{"compound": "orthorhombic YMoC2", "space_group": "Pnma, #62", "system": "r2SCAN-optimized geometry with lattice parameters b < a < c", "method": "r2SCAN + SOC", "ballistic conductance per unit area across the (111) plane [×10¹⁵ S/m²]": 0.387}
{"compound": "amorphous-phase InGaZnO4 with a clean, unfunctionalized surface", "system": "etch step *ZnBr + HBr(g) → *ZnBr-Br + H (on 1 O) (HBr splitting its H-Br bond; once the site has reacted with 1 HBr), at a site with one Zn that starts bonded to O at 1.95, O at 2.03, O at 2.04 and Br at 2.41 Å, 1.16 nm² cell", "method": "r2SCAN+rVV10", "remark": "one patch of a glass that a learned potential made; charges from the smooth valence density", "Bader charge Q_B (reacting Zn, TS) [e]": 1.23, "Bader charge Q_B (reacting O, TS) [e]": -1.24, "Bader charge Q_B (reacting Br, TS) [e]": -0.45, "Bader charge Q_B (reacting H, TS) [e]": 0.37}
{"compound": "clean m-HfO2(-111)", "system": "Br atom (bonded to H, and to Hf of the surface) of intact adsorbed HBr, 0.76 nm⁻² coverage", "method": "PBEsol ΔSCF on r2SCAN+rVV10 geometries", "remark": "its lab check passed, but had no case like this; at best metastable, as a reacted form is lower", "bromine 3d5/2 ionisation energy referred to the adsorbate-free surface's vacuum level after calibration against a single measured line [eV]": 76.80}
{"compound": "addition reaction WO2Cl2 + HCHO → W(HCOO)(OH)Cl2 in the gas phase", "method": "ωB97X-D3(BJ)", "singlet TS entropy with respect to the isolated reactants (step 1 of 2, 298 K, 1 bar) [J/(mol K)]": -166.7, "ΔZPE‡ relative to separated reactants (singlet path, step 1 of 2) [kJ/mol]": 8.6}
{"compound": "acetylacetonate adsorbed on Mo(321)", "system": "1.11 nm² cell, acac: acetylacetonate", "method": "r2SCAN+rVV10//rev-vdW-DF2", "remark": "not checked against measurements; a forced packing, past saturation", "average formation energy per adsorbate at a coverage of 4.5 nm⁻², relative to gas-phase CH4, H2O and H2 [eV]": 3.81}
{"compound": "gaseous La(SMe)3⁺", "system": "doublet, cation of: tris(methanethiolato)lanthanum", "method": "ωB97X-D3(BJ)", "zero-point vibrational energy [eV]": 3.187}
{"compound": "BPSG oxide with atomic ratios B/Si = 3/14 and P/Si = 2/14 (simulation cell Si28B6P4O75)", "system": "reaction B-O + HF → B-F + H-O of one molecule with one B-O bond, at one 1.35 Å bond between the attacked B (bonded to 3 O) and the leaving O (bonded to 1 B and 1 Si, bond angle 155°), selected for its low transition state", "method": "r2SCAN+rVV10", "remark": "the glass is a bond-switching model; other bonds change too; the molecule splits at another bond first", "zero-point energy correction to the reaction energy (relative to the free gas and the empty glass) [eV]": 0.10}
{"compound": "gaseous Rh(NH2)(chd)", "system": "name: amido(1,3-cyclohexadiene)rhodium", "method": "ωB97M-V without VV10//ωB97X-D3(BJ)", "magnitude of the dipole moment [D]": 1.18}
{"compound": "a free-standing (001) film of 6 cation layers cut from polar orthorhombic (Pca21) Hf0.5Zr0.5O2", "system": "polar axis c, Hf and Zr in alternate planes, at +1.5% biaxial strain, bare, faces named by its polarization as cut", "method": "r2SCAN+rVV10", "remark": "not checked against measurements", "energy of the corresponding bulk at the same strain with respect to unstrained monoclinic (P21/c) bulk [meV per cation]": 61.0}
{"compound": "aqueous half-reaction [Sn(OH)3(H2O)3]⁺ + 2 H⁺ + 2 e⁻ ⇌ [Sn(OH)(H2O)3]⁺ + 2 H2O", "method": "ωB97M-V/C-PCM//B3LYP-D4 with no outer waters", "remark": "the same calculation in ωB97M-V/SMD missed its lab check", "standard potential E° vs. SHE [V]": 0.39}
{"compound": "amorphous InGaZnO_x (In/Ga/Zn molar ratio 4/2/3)", "system": "In atom (neighbours O at 2.15, 2.15, 2.19, 2.23, 2.25 and 2.27 Å; nearest metal Zn at 3.03 Å; 4.32 Å from the defect) at an O vacancy (charge +1; the missing O was bonded to 1 In, 1 Ga and 1 Zn; nearest metals In at 1.5 Å, Zn at 2.1 Å, Zn at 2.8 Å, Ga at 3.2 Å and Ga at 3.4 Å)", "method": "LAK on r2SCAN geometries", "remark": "a learned potential made the glass; this form is never the stable one in HSE06", "s-orbital spin population in the atom's PAW sphere [electrons]": 0.002, "p component of the local spin magnetization in the PAW sphere [electrons]": -0.001, "d spin density integrated over the atom's PAW sphere [electrons]": 0.001}
{"compound": "periclase (magnesium oxide)", "system": "Cd atom occupying a Mg lattice site (Cd_Mg), charge-neutral", "method": "r2SCAN + T-matrix", "remark": "not checked against measurements", "resonance frequency for phonon scattering [THz]": 4.2}
{"compound": "Sc2O3 (amorphous)", "system": "reaction Sc-O + H2O → Sc-OH + H-O of one molecule with one Sc-O bond, for a single typical 2.31 Å bond, target Sc 7-fold coordinated by O, leaving O 4-fold by Sc at 90°, 100° and 132° to the bond", "method": "r2SCAN+rVV10", "remark": "a learned potential made the glass", "theoretical zone-centre energy gap of the cell prior to the molecule's arrival [eV]": 4.28, "theoretical zone-centre energy gap of the cell before the neighbouring molecule reacts [eV]": 4.12, "theoretical supercell band gap at Γ in the product state [eV]": 4.29}
{"compound": "the reaction Ir(CH2CHCH2)2* + H* → Ir(CH2CHCH2)* + CH3CHCH2* on Ir(211)", "method": "optB88-vdW//rev-vdW-DF2", "remark": "this method puts whole depositions too far uphill", "energy change of the surface reaction, each species adsorbed on its own [eV]": 0.03}
{"compound": "amorphous In-Ga-Zn oxide (In:Ga:Zn = 3:1:1)", "system": "Zn atom (bonded to 4 O; 2.84 Å from the defect) at interstitial H (charge +1; as a hydroxyl; nearest metals In at 2.5 Å, Zn at 2.6 Å, In at 2.8 Å, In at 2.8 Å and Zn at 2.8 Å)", "method": "LAK on r2SCAN geometries", "remark": "such values missed their lab check; a learned potential made the glass; includes a lasting rearrangement of the glass", "nuclear quadrupole coupling constant C_Q of ⁶⁷Zn [MHz]": 23.8}
{"compound": "gaseous [LiH]2", "system": "name: lithium hydride dimer", "method": "ωB97X-D3(BJ)", "harmonic frequency ω_1 (of 6 modes, lowest first) [cm^-1]": 539, "harmonic frequency ω_2 (of 6 modes, lowest first) [cm^-1]": 629, "harmonic frequency ω_3 (of 6 modes, lowest first) [cm^-1]": 925, "harmonic frequency ω_4 (of 6 modes, lowest first) [cm^-1]": 1010, "harmonic frequency ω_5 (of 6 modes, lowest first) [cm^-1]": 1089, "harmonic frequency ω_6 (of 6 modes, lowest first) [cm^-1]": 1213}
{"compound": "amorphous Ga-Zn oxide (Ga:Zn = 5:1)", "system": "Ga atom (bonded to 3 O and 1 H; to 4 O without the defect; 1.67 Å from the defect) at an O vacancy holding one H (charge +1; as H on metal; the missing O was bonded to 3 Ga; nearest metals Ga at 1.7 Å, Ga at 1.8 Å, Ga at 2.2 Å, Ga at 3.5 Å and Ga at 3.5 Å)", "method": "r2SCAN", "remark": "not checked against measurements; a learned potential made the glass; without the cell's charged background, about 0.2 eV higher per unit of positive charge; with the core hole its sign may differ", "initial-state Ga 1s core-level binding energy shift relative to the Ga average in the defect-free film [eV]": 0.52, "initial-state contribution to the Ga 1s binding energy shift, referenced to the same atom with no defect present [eV]": 0.34}
{"compound": "zinc-blende GaAs", "space_group": "F-43m", "system": "Ru on Ga's site, charge +1, atom: Ga with 4 As at 2.45 to 2.50 Å, 4.0 Å from the defect", "method": "HSE06 ΔSCF on r2SCAN geometries", "remark": "such values missed their lab check, which had only other elements; one k-point can split like atoms by about 0.3 eV", "Ga 2p XPS chemical shift relative to the defect-free host [eV]": 0.18}
{"compound": "diamond cubic silicon", "space_group": "Fd-3m, #227", "system": "interstitial Hf (Hf_i), charge state +1, total spin 3/2, approximate point group Td (-43m)", "method": "HSE06", "total spin population on the Hf atoms [electrons]": 0.81, "total spin population on the Si atoms [electrons]": 2.19}
{"compound": "ZB indium phosphide", "system": "interstitial O (O_i), 1 × 10²⁰ neutral defects per cubic centimeter", "method": "HSE06 (partly with r2SCAN force constants) + T-matrix and Boltzmann transport", "remark": "the same calculation in r2SCAN missed its lab check; rough, as an atom is too loosely held to be harmonic", "reduction in lattice thermal conductivity at 300 K [%]": 63, "Δ(1/κ) at 300 K [m K/kW]": 24}
{"compound": "cubic aluminum", "space_group": "Fm-3m, #225", "system": "O–vacancy complex, O coordination: 3 Al, incl. E_f(vacancy), O source: H2O, H2 released", "method": "RPBE on rescaled r2SCAN geometries", "remark": "not checked against measurements", "E_sol (no ZPE) [eV]": -0.12, "solution energy including r2SCAN zero-point energy [eV]": -0.32}
{"compound": "the reaction CH2CN* → CH2* + CN* on Co/Si-terminated CoSi(100)", "method": "harmonic transition-state theory on RPBE//rev-vdW-DF2", "log10 k_f(200 °C) in s⁻¹": 2.9, "log10 k_f(300 °C) in s⁻¹": 4.6, "log10 k_f(400 °C) in s⁻¹": 5.8, "log10 of the reverse rate constant in s⁻¹ at 300 °C, per site at unit coverages": 6.8}
{"compound": "an O vacancy in a stack of amorphous SiO2 between W(110) electrodes with 1.8 more O per nm²", "system": "1.7 Å from the electrode's outer plane at interface 2, at a site bonded to 1 Si + 2 W, 8.8×10¹³ per cm²", "method": "PBEsol", "remark": "one site in one model; includes a wider rearrangement of the stack; not checked against measurements", "formation energy with E_F at the electrode Fermi level, relative to O2 molecules [eV]": 3.74, "oxygen scavenging energy of this site, with the O ending as an interstitial in the electrode interior (negative = favorable) [eV]": 3.95, "segregation energy of this site's O to the nearer interface (negative = segregation favored) [eV]": -0.13}
{"compound": "electron-impact cracking of PH(NH2) gas to P(NH2)⁺ + H + 2e⁻", "method": "r2SCAN-D4//ωB97X-D3(BJ)", "remark": "not checked against measurements; a structure keeps a stray imaginary mode", "thermochemical onset at 0 K [eV]": 10.77}